Simulation summary

At the optB86b-vdW level, CdZn3SeSTe2 in P3m1 (1/1 superlattice) shows an average volume per atom of 26.4 Å³/atom.